formula, space group, theory, remark, energy of formation [eV per atom]
Zn6S3Se2Te, P3m1, PBEsol, -, -0.7
TlHSiF6, P1, LDA, doubtful: it includes the strain energy of another functional's geometry, -2.7